First-principles data

crystal	symmetry	system	theory	remark	result
W3TaSi8	#139	+2% uniaxial deformation along [001]	GGA-PBE	-	volume 14.1 Å³ per atom
HgCd4Mg3Te8	#6	-	PW91	-	hole mass (harmonic mean over directions) 0.236 m_e
VLi4H4	#87	-	GGA-PBEsol	not the ground state	volume 9.4 Å³ per atom
MgAg4Sn	F-43m	-	SevenNet-0 (machine-learned potential)	-	lowest optical phonon at the zone centre (negative if imaginary) -33.69 cm⁻¹